Calculations on Al-site Na in 2H-AlN (charge -1, spin 1/2, about Cs symmetry, nucleus: Al with 4 N at 1.88 to 1.90 Å, 4.57 Å from the atom with the most spin, mean of 2 alike) with r2SCAN on HSE06 geometries (remark: the isotropic part lacks core polarization) yield an isotropic ²⁷Al hyperfine coupling a of 0.18 MHz and an axial ²⁷Al hyperfine coupling b (A∥ = a + 2b) of 1.44 MHz.

With HSE06, we obtain for a pair made of Al-site Zr and Al-site Y in α-Al2O3 (charge 0, spin 1/2, about C3 symmetry, nucleus: Al with 6 O at 1.82 to 1.99 Å, 2.91 Å from the atom with the most spin, mean of 3 alike) (remark: the isotropic part lacks core polarization) an isotropic ²⁷Al hyperfine coupling a of 5.30 MHz and an axial ²⁷Al hyperfine coupling b (A∥ = a + 2b) of 0.49 MHz.